Ge solute at the Σ3 (112)[1-10] STGB in fcc Cu (substituting on the most open Cu site, one solute atom per 0.63 nm²) was studied in DFT-r2SCAN (remark: this method missed its lab check), where its segregation energy from a substitutional site in bulk Cu (negative if bound) equals -0.07 eV.